| Crystal | Case | Functional | Remark | Result |
|---|---|---|---|---|
| RhCl₂ on P-precovered Rh(211) (3.7 P/nm²) | 1.07 nm² cell | rev-vdW-DF2 | - | minimum adsorbate–surface Rh–P distance 2.49 angstrom; d_min(Rh_ads-Rh_surf) 2.66 angstrom; minimum adsorbate–surface Cl–Rh distance 2.41 angstrom; longest intra-adsorbate Rh-Cl bond length 2.49 angstrom |
| reaction SiCl₄* → SiCl₃* + Cl* on Si-terminated CoSi₂(111) precovered with 1.8 PF₃ per nm² | 1.12 nm² cell | rev-vdW-DF2 | this method missed its lab check on clean surfaces' barriers | energy barrier for the surface reaction from the adsorbed initial state 1.27 eV; energy of the activated complex relative to the reactant in the gas phase 0.78 eV; coverage-induced shift of the transition-state energy from its clean-surface value, both relative to the gas phase 0.12 eV |
| initially bare NiSi(010) surface (Pnma, shortest axis b) at an adsorbed S coverage of 14.2 nm⁻² | reaction H2S(g) → S(surface) + H2(g), 1.13 nm² cell | RPBE//r2SCAN+rVV10 | not checked against measurements; a rebuilt layer, which a real surface needn't reach; the starting surface has a lower form | coverage-averaged reaction energy, 0 → this coverage -0.66 eV |
| bare, unpassivated (101) surface of the anatase polymorph of TiO₂ | surface Ti atom (bonded to 5 O, and to Cl of the adsorbate; 0.8 Å below the adsorbate-free surface's top heavy atom) beside intact adsorbed SiMe3Cl, coverage 0.86 per nm² | PBEsol ΔSCF on r2SCAN+rVV10 geometries | its lab check passed, but had no case like this; its calibration, in a metal, may not carry over; at best metastable, as a reacted form is lower; less sure for a transition metal in a compound | Ti 2p3/2 BE (vs. E_vac of the adsorbate-free surface, one-point calibration to experiment) 462.92 eV |